Simulation summary

Q: What does DFT-r2SCAN give for cubic Cs2PbGeBr6 (No. 225)?
A: The a-axis lattice constant is 11.47 Å.